Formula, Theory, Result
gas-phase abstraction pathway from Al(C2H5)3 + CH3 to Al(C2H4)(C2H5)2 + CH4, ωB97X-D3(BJ), Hirshfeld partial charge on the Al atom of the first product 0.48 e; newly formed C–H bond distance in product 2 1.10 Å; C–H Mayer bond order in the second product (new bond) 1.00; C Hirshfeld charge (product 2) -0.17 e
homogeneous gas reaction AlH(CH3)2 + Cl → AlH(CH2)(CH3) + HCl (abstraction by Cl), ωB97X-D3(BJ), Hirshfeld partial charge on the Al atom of the first product 0.52 e; newly formed Cl–H bond distance in product 2 1.28 Å; Cl–H Mayer bond order in the second product (new bond) 0.99; Cl Hirshfeld charge (product 2) -0.13 e
homogeneous gas reaction AlH(CH3)2 + H → Al(CH3)2 + H2 (abstraction by H), ωB97X-D3(BJ), "Hirshfeld partial charge on the Al atom of the first product 0.37 e; length of the new H-H bond in the second product 0.76 Å; H–H Mayer bond order (newly formed bond, second product) 1.00"
gas-phase abstraction pathway from Al(CH3)2Cl + SiH3 to Al(CH3)2 + SiH3Cl, ωB97X-D3(BJ), Hirshfeld partial charge on the Al atom of the first product 0.37 e; newly formed Si–Cl bond distance in product 2 2.05 Å; Si–Cl Mayer bond order in the second product (new bond) 1.13; Si Hirshfeld charge (product 2) 0.34 e